Calculated properties

Formula; Symmetry; Case; Functional; Remark; Result
SrFeNO₂; P4/mmm; -2% biaxial strain in the (001) plane; DFT (PBE); -; "electronic density of states near the Fermi level (within about 0.2 eV) 0.449 states/eV per atom; spin polarisation near the Fermi level 2.09 %; maximum local spin moment 2.104 μ_B; E(ε) − E(0) 8.488 meV/atom; direction-averaged in-plane stress σip (positive for tension) -5.832 GPa"
HfZr₂MoN₄; Pmm2; -; DFT (PBEsol); -; electronic density of states near the Fermi level (within about 0.2 eV) 0.382 states/eV per atom
CeZrNi₄; F-43m; -; LAK; -; electronic density of states near the Fermi level (within about 0.2 eV) 1.302 states/eV per atom
Fe3Pd; Cmmm; at 3 GPa; LAK; -; "electronic density of states near the Fermi level (within about 0.2 eV) 0.600 states/eV per atom; ⟨vF⟩ 4.750 10⁵ m/s; spin polarisation near the Fermi level -60.33 %; maximum local spin moment 3.025 μ_B"
RbAuTe₂; P6₃/mmc; -; DFT (PBE); -; electronic density of states near the Fermi level (within about 0.2 eV) 1.015 states/eV per atom
In₂Ga₃PSb₄; R3m; -; rSCAN; -; electronic density of states near the Fermi level (within about 0.2 eV) 0.054 states/eV per atom
Pt₃Ag₅; Pm; -; DFT (PBEsol); -; electronic density of states near the Fermi level (within about 0.2 eV) 0.491 states/eV per atom
L10 AuPd; -; -; MS2; doubtful; "electronic density of states near the Fermi level (within about 0.2 eV) 0.682 states/eV per atom; ⟨vF⟩ 5.119 10⁵ m/s"